First-principles data

compound & space group & functional & result \\
\hline
CaNi$_{5}$ & P6/mmm, #191 & r2SCAN & cell volume per atom 13 Å3/atom \\
Nb$_{5}$Pd$_{4}$P$_{4}$ & I4/m, #87 & PBEsol & magnetization M 0.0 μB per atom \\
YPd$_{4}$Au$_{3}$ & Pmma, #51 & revTPSS & volumetric mass density 13.79 g cm⁻³; DOS at E$_{F}$ 0.32 per eV per atom \\
FeC2O4·2H2O & C2/c & HSE06 & calculated minimum vertical gap between the valence and conduction bands 2.76 eV \\
Sr$_{3}$AlSb$_{3}$ & Cmce, #64 & diffusion Monte Carlo on cohesion (with LDA's fixed nodes) & DMC cohesive energy 3.37 eV per atom \\
MgZn$_{3}$O$_{4}$ & Cm, #8 & r2SCAN & volumetric mass density 4.99 g cm⁻³; ΔE vs. competing phases 25 meV/atom; cohesive energy 4.11 eV per atom \\
Ti$_{3}$SnO$_{8}$(100) surface & Cmmm, #65 & r2SCAN+U+rVV10 & ionization potential 7.7 eV \\
anti-K2NiF4-type Ca$_{4}$Bi$_{2}$O & - & HSE06 with spin-orbit coupling & difference between the direct and fundamental band gaps (HSE06+SOC) 0.34 eV; E$_{g}$(HSE06) − E$_{g}$(HSE06+SOC) 0.57 eV \\